Q: What does r2SCAN give for Sn migration by the vacancy mechanism in NbC (Fm-3m) (on Nb's site, paired with a vacancy of Nb)?
A: The q_Bader(Sn) at the transition state is 1.75 e, the local magnetic moment on Sn in the transition state is 0 μ_B, the defect relaxation volume in the saddle-point configuration is 8.9 Å^3 and the closest Sn-C contact in the saddle-point configuration is 2.19 Å.

Task: estimate the PBEsol result for (100) cleavage through a layer of substitutional Sn on Fe sites in iron (Im3̄m) (Γ_Sn = 3.22 nm⁻² (1 per 4 primitive 2D cells), cell charge q = 0, cleavage between atomic planes spaced by 1.39 Å, pre-cleavage state with Sn in the host).
Answer: partial charge on tin from Bader analysis 0.18 e, nearest Sn–Fe separation 2.538 Å, μ(Sn) 0.12 μ_B and sheet-normal dilatation 0.21 Å